r²SCAN+U run on Na10Cu5Ti4GeO20 (C2/m) finished: mass density = 4.45 g/cm3, energy above the convex hull of competing phases = 38 meV per atom
DFT (r2SCAN) run on orthorhombic B2 Be1 O6 Si1 (Fdd2) finished: mass density = 3.17 g/cm3, energy above the convex hull of competing phases = 164 meV per atom, crystal binding energy relative to isolated atoms = 6.43 eV atom⁻¹
DFT (r2SCAN) run on RuBe3 (Pmmn) finished: mass density = 5.80 g/cm3, energy above the convex hull of competing phases = -33 meV per atom, crystal binding energy relative to isolated atoms = 4.82 eV atom⁻¹, N(E_F) = 0.06 per eV per atom
DFT (r2SCAN) run on cubic Li1 Ru2 Ti1 (Fm-3m) finished: mass density = 8.03 g/cm3, N(E_F) = 0.709 per eV per atom
DFT (r2SCAN) run on tetragonal Ge2 Ho1 Pt7 (I4/mmm) finished: mass density = 16.62 g/cm3, energy above the convex hull of competing phases = 10 meV per atom, N(E_F) = 0.28 per eV per atom
DFT (r2SCAN) run on C14 ScOs2 finished: mass density = 14.26 g/cm3, energy above the convex hull of competing phases = -181 meV per atom, crystal binding energy relative to isolated atoms = 7.18 eV atom⁻¹, N(E_F) = 0.88 per eV per atom
DFT (r2SCAN) run on Ti4GeSi3 (P21/m) finished: mass density = 4.81 g/cm3, energy above the convex hull of competing phases = 14 meV per atom, crystal binding energy relative to isolated atoms = 5.33 eV atom⁻¹, N(E_F) = 0.23 per eV per atom
r²SCAN+rVV10 run on tetragonal Al2 Be1 Se4 (I-42m) finished: mass density = 4.05 g/cm3, energy above the convex hull of competing phases = -9 meV per atom, crystal binding energy relative to isolated atoms = 4.16 eV atom⁻¹
DFT (r2SCAN) run on hexagonal B12 Sc2 Ti3 Y1 (P6/mmm) finished: mass density = 4.35 g/cm3, energy above the convex hull of competing phases = 27 meV per atom, crystal binding energy relative to isolated atoms = 6.50 eV atom⁻¹, N(E_F) = 0.25 per eV per atom
DFT (r2SCAN) run on Nb5C4N (R3m) finished: mass density = 7.86 g/cm3, energy above the convex hull of competing phases = 39 meV per atom, crystal binding energy relative to isolated atoms = 7.48 eV atom⁻¹, N(E_F) = 0.33 per eV per atom
DFT (r2SCAN) run on PbMoO4 (P21/c) finished: mass density = 6.67 g/cm3, crystal binding energy relative to isolated atoms = 5.24 eV atom⁻¹; vs experiment: PbMoO4 (phase not stated): density = 6950 kg/m³ (single crystal, tetragonal 4/m)
DFT-PBEsol run on cubic Cr3 Ge1 Si1 V3 (Ia-3) finished: mass density = 7.09 g/cm3, energy above the convex hull of competing phases = -2 meV per atom, N(E_F) = 0.43 per eV per atom
DFT (r2SCAN) run on OsAl2 (I4/mmm) finished: mass density = 9.79 g/cm3, crystal binding energy relative to isolated atoms = 5.73 eV atom⁻¹
DFT (r2SCAN) run on hexagonal B4 Mg1 Nb1 (P6/mmm) finished: mass density = 4.71 g/cm3, energy above the convex hull of competing phases = 31 meV per atom, crystal binding energy relative to isolated atoms = 5.98 eV atom⁻¹, N(E_F) = 0.26 per eV per atom
DFT (r2SCAN) run on rhombohedral Li2 N3 Zr2 (R-3m) finished: mass density = 5.31 g/cm3, energy above the convex hull of competing phases = 15 meV per atom, crystal binding energy relative to isolated atoms = 5.61 eV atom⁻¹, N(E_F) = 0.17 per eV per atom
DFT (r2SCAN) run on monoclinic O6 Ru2 Ti1 (P21/c) finished: mass density = 6.07 g/cm3, energy above the convex hull of competing phases = 32 meV per atom, crystal binding energy relative to isolated atoms = 5.69 eV atom⁻¹, N(E_F) = 0.23 per eV per atom
r²SCAN+U run on trigonal Al1 Be2 Cu1 O4 (P-3m1) finished: mass density = 4.31 g/cm3, energy above the convex hull of competing phases = 2 meV per atom
DFT-PBEsol run on fluorite-type CuAl2 (Fm-3m) finished: mass density = 4.16 g/cm3, energy above the convex hull of competing phases = -28 meV per atom, N(E_F) = 0.28 per eV per atom; vs experiment: CuAl2 (θ, I4/mcm): density = 4.36 g/cm³
rev-vdW-DF2 run on triclinic Br3 Cs1 F2 Mo1 O1 (P-1) finished: mass density = 3.95 g/cm3, energy above the convex hull of competing phases = 51 meV per atom
DFT (r2SCAN) run on tetragonal Fe3B (I-4) finished: mass density = 7.53 g/cm3, energy above the convex hull of competing phases = 37 meV per atom, crystal binding energy relative to isolated atoms = 5.19 eV atom⁻¹, N(E_F) = 0.50 per eV per atom; vs experiment: density = 7.3 g/cm³ (tetragonal)
DFT (r2SCAN) run on perovskite GdNiO3 (Pnma) finished: mass density = 8.17 g/cm3, energy above the convex hull of competing phases = -66 meV per atom, crystal binding energy relative to isolated atoms = 5.90 eV atom⁻¹, N(E_F) = 0.11 per eV per atom
r²SCAN+rVV10 run on Ca2SnGeTe4 (Pm), no spin finished: mass density = 5.19 g/cm3, crystal binding energy relative to isolated atoms = 3.77 eV atom⁻¹
r²SCAN+rVV10 run on trigonal Ba1 Cu2 Na1 Sb2 (P-3m1) finished: mass density = 5.71 g/cm3, energy above the convex hull of competing phases = 67 meV per atom, crystal binding energy relative to isolated atoms = 3.38 eV atom⁻¹, N(E_F) = 0.37 per eV per atom
DFT (r2SCAN) run on orthorhombic Ba2 Bi2 Tl1 (Immm) finished: mass density = 7.46 g/cm3, energy above the convex hull of competing phases = 54 meV per atom, crystal binding energy relative to isolated atoms = 2.98 eV atom⁻¹, N(E_F) = 0.30 per eV per atom